Calculated properties

Crystal	Symmetry	Method	Remark	Result
orthorhombic Ca$_2$C$_3$	Pnnm, no. 58	PBEsol	-	lowest q = 0 optical phonon frequency ν$_{opt}$ (minus sign if imaginary) 52.80 cm⁻¹; direction-averaged optical dielectric constant 6.185; long-wavelength index of refraction (isotropic average) 2.487
trigonal MoTa$_5$	P$\bar{3}$m1, no. 164	SevenNet-0 (machine-learned potential)	without LO-TO splitting	highest phonon wavenumber at q = 0 (without LO–TO splitting) 133 cm⁻¹